Computed values

When TiSnO₃ (No. 162) is calculated with DFT (r2SCAN), the density is 3.25 g/cc, the energy relative to the most stable decomposition products is 19 meV/atom and the atomisation energy per atom is 5.83 eV/atom.

We ran DFT (r2SCAN) on LiSbSe₂ (No. 166) and found that its V/N is 23 Å3/atom.